Calculated properties

Formula, Symmetry, System, Method, Remark, Result
α-B2Mo, -, -, v2-sregTM, -, "near-Fermi-level density of states (DOS, window half-width ≈ 0.4 eV) 0.493 states/eV per atom"
As4CaPd6, #187, -, TM, -, "near-Fermi-level density of states (DOS, window half-width ≈ 0.4 eV) 0.534 states/eV per atom"
MgIn8Bi6, R-3, -, DFT (LDA), -, "near-Fermi-level density of states (DOS, window half-width ≈ 0.4 eV) 0.413 states/eV per atom"
AlFe3Y2, #194, "neutral H at an interstitial site, periodic cell with 36 atoms", hybrid DFT (HSE06), "doubtful: the cells may be in different spin or electronic states, so their differences needn't come from the stated change", "near-Fermi-level density of states (DOS, window half-width ≈ 0.4 eV) 0.477 states/eV per atom; degree of spin polarisation around E_F -27.45 %; net spin magnetisation per cell 41.43 μ_B; largest atomic spin magnetic moment 2.888 μ_B"
AuGa2Pt, #164, "Si replacing Ga, 8.33% Si doping", DFT (PBEsol), -, "near-Fermi-level density of states (DOS, window half-width ≈ 0.4 eV) 0.369 states/eV per atom"
Mo4Si3Ta, #15, "neutral Ta vacancy, periodic cell with 32 atoms", hybrid DFT (HSE06), -, "near-Fermi-level density of states (DOS, window half-width ≈ 0.4 eV) 0.442 states/eV per atom"
Cu3NPd, #221, "As replacing N, 1/7 substitution", HSE12s, "doubtful: the k-points may have missed a band edge, or a crossing of bands", "near-Fermi-level density of states (DOS, window half-width ≈ 0.4 eV) 0.055 states/eV per atom"
ordered Ti5Ge1.5Si1.5, #38, "Sb replacing Si (site 2 of 2), 1/6 substitution", DFT (PBEsol), -, "near-Fermi-level density of states (DOS, window half-width ≈ 0.4 eV) 0.752 states/eV per atom"